Simulation summary

crystal, case, theory, remark, result
"BaTiO3 (perovskite, 8 f.u.) with Na-for-Ba substitution (×2) and O vacancy (×1)", "lowest-energy configuration found, zero stress, space group Pm, pseudocubic axes with a ≤ b ≤ c", PBEsol on r2SCAN+rVV10 geometries, not checked against measurements, average barium Born charge along a 2.69 e; bb component of the Born effective charge tensor averaged over Ba sites 2.74 e; mean Born effective charge Z*cc of Ba 2.81 e; average sodium Born charge along a 1.09 e; bb component of the Born effective charge tensor averaged over Na sites 1.27 e; mean Born effective charge Z*cc of Na 1.14 e
perovskite BaTiO3 with 4 K on the Ba site and 4 Nb on the Ti site in 8 formula units, "a single unstressed quasirandom cell of Cc symmetry, pseudocubic lattice parameters a ≤ b ≤ c", PBEsol on r2SCAN+rVV10 geometries, not checked against measurements, average barium Born charge along a 2.76 e; bb component of the Born effective charge tensor averaged over Ba sites 2.72 e; mean Born effective charge Z*cc of Ba 2.72 e; average potassium Born charge along a 1.17 e; bb component of the Born effective charge tensor averaged over K sites 1.20 e; mean Born effective charge Z*cc of K 1.20 e